Formula & Space group & System & Method & Remark & Result \\
\hline
tetragonal Rb2Mg5Sn3 & #139 & - & LDA & - & enthalpy of formation -0.28 eV atom⁻¹ \\
orthorhombic Pb2TiVS6 & #25 & under biaxial strain of +1.6% in the (001) plane & r²SCAN & doubtful: so small a gap may close between the k-points & calculated electronic band gap 0.02 eV \\
trigonal ordered WS0.5Se1.5 & #164 & - & HSE06@PBE & - & calculated minimum direct band gap 2.070 eV \\
hexagonal SbVSe4 & #187 & - & optB88-vdW & - & magnetic moment per atom 0.16 Bohr magnetons per atom \\
orthorhombic TiTaGe2Si2 & #22 & - & r²SCAN & - & longest Si–X distance (X = first-shell neighbor) 3.321 Å \\
W2S3Se & - & sheet & rSCAN & doubtful & VBM depth below vacuum 6.02 eV \\
monoclinic Al2TaNbO8 & #8 & under biaxial strain of -1% in the (001) plane & PBE & doubtful & m_h* (harmonic average over directions) 1.341 m_e \\
monoclinic ZrMoS4 & #10 & at 2 GPa & rev-vdW-DF2 & - & cell length a 5.633 Å; unit-cell edge length b 3.373 Å; cell length c 5.865 Å; theoretical density 4.700 g/cm^3; average nearest-neighbour interatomic distance 2.457 Å; minimum first-shell distance around Mo 2.442 Å \\
orthorhombic Ba3Al2Pb2 & #71 & lattice fixed to that of Ba3Al2Sn2 & r²SCAN & - & average nearest-neighbour interatomic distance 3.090 Å; mean distance d_avg of the 2 nearest atoms from the Pb site 2.804 Å \\
orthorhombic TiGeO4 & #65 & - & PBE & - & enthalpy of formation -2.25 eV atom⁻¹ \\
tetragonal AgScSe2 & #123 & - & LDA & - & DOS near E_F (about ±0.2 eV) 0.343 states/eV per atom; Fermi velocity averaged over the Fermi surface 5.070 10⁵ m/s \\
BiNi & P63/mmc & on the lattice of BiPd & WC & - & magnetic moment per atom 0.00 Bohr magnetons per atom \\